DFT results

hydroxylated m-HfO$_{2}$($\bar{1}$11) with 2.3 terminal OH, 2.3 bridging OH and 2.3 H$_{2}$O per nm², Zn atom (in C2H5Zn; bonded to C, and to 3 O of the surface) of the adsorbed product of the step O-H* + ZnEt2 → O-ZnEt* + C2H6, coverage = 0.76/nm2
functional: HSE06 ΔSCF on r2SCAN+rVV10 geometries
remark: its lab check passed, but had no case like this; its calibration, in a metal, may not carry over; the product may have lower forms
binding energy E$_{b}$ of the zinc 2p3/2 level with respect to the vacuum level of the surface without adsorbates (calibrated to one measured line): 1026.26 eV

fluorinated hexagonal (wurtzite) ZnO(10$\bar{1}$0) with a surface F density of 11.9 nm⁻², surface Zn atom (bonded to 2 F and O, and to F of the adsorbate; 1.2 Å below the adsorbate-free surface's top heavy atom; one of 2 alike) beside reacted ClF3 (split into ClF2 (on O and Zn) and F (on Zn)), coverage = 0.75/nm2
functional: r2SCAN ΔSCF on r2SCAN+rVV10 geometries
remark: its lab check passed, but had no case like this; the surface is metastable, as it has a lower form; its calibration, in a metal, may not carry over; other products may be lower
binding energy E$_{b}$ of the zinc 2p3/2 level with respect to the vacuum level of the surface without adsorbates (calibrated to one measured line): 1028.59 eV